DFT results

r2SCAN ΔSCF on r2SCAN+rVV10 geometries run on α-cristobalite SiO2(101) surface with 4.9 single silanol groups per nm², surface O atom (bonded to Si, and to La of the adsorbate; level with the adsorbate-free surface's top heavy atom) beside the adsorbed product of the step La-O-H* + HfCl4 → La-O-HfCl3* + HCl (earlier: LaCp3 binds at O-H and loses Cp as CpH, then H2O replaces the grafted group's Cp with OH, releasing CpH (twice)), coverage 0.61 per nm² (remark: its lab check passed, but had no case like this; the product may have lower forms) finished: O 1s XPS binding energy referred to the vacuum level of the surface before adsorption and calibrated to a single measured peak = 535.90 eV, oxygen 1s core-electron binding energy shift (ΔCEBE) from the same level in the substrate = -2.08 eV, initial-state part of BE(O 1s) − BE(substrate O 1s) = -1.46 eV, O 1s XPS shift due to final-state effects, measured from the substrate's own peak = -0.62 eV